Calculated properties

- Al3Te2Se [C2/m, monoclinic]: r2SCAN (remark: doubtful: the cell and its end members may not have kept one structure) formation energy referenced to the Fm-3m phases of AlTe and AlSe 14.94 meV/atom